1. the gas-phase protolysis SiH2ClOCH3 + CH3OH → SiH2(OCH3)2 + HCl: transition-state theory with Eckart tunneling on PW6B95-D3(BJ)//ωB97X-D3(BJ) (remark: the same calculation in ωB97M-V missed its lab check on rates; part of the path wasn't followed, so the barrier may be higher) log10(k$_∞$/cm³ molecule⁻¹ s⁻¹) at 100 °C -21.9, log10(k$_∞$/cm³ molecule⁻¹ s⁻¹) at 200 °C -20.4, log10(k$_∞$/cm³ molecule⁻¹ s⁻¹) at 300 °C -19.4, log10(k$_∞$/cm³ molecule⁻¹ s⁻¹) at 400 °C -18.7
2. gas-phase reaction Ru(C2H5)Cp(CO)2 + Si(NH2)(OSiH3)3 → Ru(NHSi(OSiH3)3)Cp(CO)2 + C2H6, second reactant: a molecular model of an amino group on oxide; surface modeled: silicon oxynitride: transition-state theory with Eckart tunneling on ωB97M-V//ωB97X-D3(BJ) (remark: not checked against measurements) log10(k$_∞$/cm³ molecule⁻¹ s⁻¹) at 100 °C -45.2, log10(k$_∞$/cm³ molecule⁻¹ s⁻¹) at 200 °C -39.3, log10(k$_∞$/cm³ molecule⁻¹ s⁻¹) at 300 °C -35.5, log10(k$_∞$/cm³ molecule⁻¹ s⁻¹) at 400 °C -32.8
3. SiBr$_4$ + SiF$_2$ → SiBr$_3$SiBrF$_2$ (insertion, gas phase): transition-state theory with Eckart tunneling on PBE0-D3(BJ)//ωB97X-D3(BJ) (remark: the same calculation in ωB97M-V missed its lab check on rates; may be far slower at low pressure) log10(k$_∞$/cm³ molecule⁻¹ s⁻¹) at 100 °C -20.3, log10(k$_∞$/cm³ molecule⁻¹ s⁻¹) at 200 °C -19.0, log10(k$_∞$/cm³ molecule⁻¹ s⁻¹) at 300 °C -18.2, log10(k$_∞$/cm³ molecule⁻¹ s⁻¹) at 400 °C -17.6
4. protonolysis reaction SiHI$_2$OCH$_3$(g) + CH$_3$OH(g) → SiI$_2$(OCH$_3$)$_2$(g) + H$_2$(g): transition-state theory with Eckart tunneling on r²SCAN-D4//ωB97X-D3(BJ) (remark: the same calculation in ωB97M-V missed its lab check on rates) log10(k$_∞$/cm³ molecule⁻¹ s⁻¹) at 100 °C -27.6, log10(k$_∞$/cm³ molecule⁻¹ s⁻¹) at 200 °C -25.0, log10(k$_∞$/cm³ molecule⁻¹ s⁻¹) at 300 °C -23.3, log10(k$_∞$/cm³ molecule⁻¹ s⁻¹) at 400 °C -22.0
5. gas-phase ligand exchange between Mo(N(CH$_3$)$_2$)4 and Si$_2$H$_6$ yielding Mo(N(CH$_3$)$_2$)3(SiH$_3$) and SiH$_3$N(CH$_3$)$_2$: transition-state theory with Eckart tunneling on ωB97M-V//ωB97X-D3(BJ) (remark: not checked against measurements; needs a change of spin, so may be far slower; another path may be far faster) log10 k (k in cm³ molecule⁻¹ s⁻¹, 100 °C, singlet path, high-pressure limit) -26.1, log10 k (k in cm³ molecule⁻¹ s⁻¹, 200 °C, singlet path, high-pressure limit) -23.9, log10 k (k in cm³ molecule⁻¹ s⁻¹, 300 °C, singlet path, high-pressure limit) -22.4, log10 k (k in cm³ molecule⁻¹ s⁻¹, 400 °C, singlet path, high-pressure limit) -21.4
6. vapor-phase ligand metathesis of WH$_2$F$_4$ with AlH$_3$ giving WH$_3$F$_3$ and AlH$_2$F: transition-state theory with Eckart tunneling on PBE0-D3(BJ)//ωB97X-D3(BJ) (remark: not checked against measurements; in ωB97M-V at 300 °C it's limited by collisions, so only an upper bound; part of the path wasn't followed, so the barrier may be higher; overstated, as the saddle lies below the reactants; the pair may be trapped as a complex) log10(k$_∞$/cm³ molecule⁻¹ s⁻¹) at 100 °C -9.4, log10(k$_∞$/cm³ molecule⁻¹ s⁻¹) at 200 °C -9.3, log10(k$_∞$/cm³ molecule⁻¹ s⁻¹) at 300 °C -9.4, log10(k$_∞$/cm³ molecule⁻¹ s⁻¹) at 400 °C -9.7
7. gas-phase abstraction Ti(N(CH3)2)2Cl2 + H → Ti(N(CH3)2)2Cl + HCl: transition-state theory with Eckart tunneling on r²SCAN-D4//ωB97X-D3(BJ) (remark: not checked against measurements; a lower saddle may exist) log10(k$_∞$/cm³ molecule⁻¹ s⁻¹) at 100 °C -14.5, log10(k$_∞$/cm³ molecule⁻¹ s⁻¹) at 200 °C -13.6, log10(k$_∞$/cm³ molecule⁻¹ s⁻¹) at 300 °C -13.0, log10(k$_∞$/cm³ molecule⁻¹ s⁻¹) at 400 °C -12.6
8. gas-phase reaction Hf(CH3O)(MeCp)2(CH3) + cyclo[OSiH2OSiH2OSiH2] → Hf(OSiH2OSiH2OSiH2CH3)(CH3O)(MeCp)2, second reactant: a molecular model of a siloxane ring of three Si; surface modeled: silica: transition-state theory with Eckart tunneling on PW6B95-D3(BJ)//ωB97X-D3(BJ) (remark: not checked against measurements; part of the path wasn't followed, so the barrier may be higher) log10(k$_∞$/cm³ molecule⁻¹ s⁻¹) at 100 °C -27.5, log10(k$_∞$/cm³ molecule⁻¹ s⁻¹) at 200 °C -25.3, log10(k$_∞$/cm³ molecule⁻¹ s⁻¹) at 300 °C -23.7, log10(k$_∞$/cm³ molecule⁻¹ s⁻¹) at 400 °C -22.6
9. gas-phase abstraction Ti(CH3)2Cp2 + Cl → Ti(CH2)(CH3)Cp2 + HCl: transition-state theory with Eckart tunneling on r²SCAN-D4//ωB97X-D3(BJ) (remark: not checked against measurements; in ωB97M-V at 300 °C it's limited by collisions, so only an upper bound; overstated, as the saddle lies below the reactants) log10(k$_∞$/cm³ molecule⁻¹ s⁻¹) at 100 °C -9.4, log10(k$_∞$/cm³ molecule⁻¹ s⁻¹) at 200 °C -9.3, log10(k$_∞$/cm³ molecule⁻¹ s⁻¹) at 300 °C -9.3, log10(k$_∞$/cm³ molecule⁻¹ s⁻¹) at 400 °C -9.3
10. the gas-phase protolysis GeH3F + HF → GeH2F2 + H2: transition-state theory with Eckart tunneling on r²SCAN-D4//ωB97X-D3(BJ) (remark: the same calculation in ωB97M-V missed its lab check on rates) log10(k$_∞$/cm³ molecule⁻¹ s⁻¹) at 100 °C -27.6, log10(k$_∞$/cm³ molecule⁻¹ s⁻¹) at 200 °C -24.4, log10(k$_∞$/cm³ molecule⁻¹ s⁻¹) at 300 °C -22.3, log10(k$_∞$/cm³ molecule⁻¹ s⁻¹) at 400 °C -20.8
11. protonolysis reaction WCl$_5$F(g) + HF(g) → WCl$_4$F$_2$(g) + HCl(g): transition-state theory with Eckart tunneling on ωB97M-V//ωB97X-D3(BJ) (remark: this method missed its lab check on rates) log10(k$_∞$/cm³ molecule⁻¹ s⁻¹) at 100 °C -23.2, log10(k$_∞$/cm³ molecule⁻¹ s⁻¹) at 200 °C -21.1, log10(k$_∞$/cm³ molecule⁻¹ s⁻¹) at 300 °C -19.7, log10(k$_∞$/cm³ molecule⁻¹ s⁻¹) at 400 °C -18.7
12. oxidative addition reaction W(CO)$_5$ + H$_2$S → WH(SH)(CO)$_5$ in the gas phase: transition-state theory with Eckart tunneling on CCSD(T)//ωB97X-D3(BJ) (remark: the same calculation in ωB97M-V missed its lab check on rates; overstated, as the saddle lies below the reactants; may be far slower at low pressure; its basis overbinds saddles with such heavy atoms, so the barrier is probably too low) log10(k$_∞$/cm³ molecule⁻¹ s⁻¹) at 100 °C -9.6, log10(k$_∞$/cm³ molecule⁻¹ s⁻¹) at 200 °C -10.1, log10(k$_∞$/cm³ molecule⁻¹ s⁻¹) at 300 °C -10.5, log10(k$_∞$/cm³ molecule⁻¹ s⁻¹) at 400 °C -10.7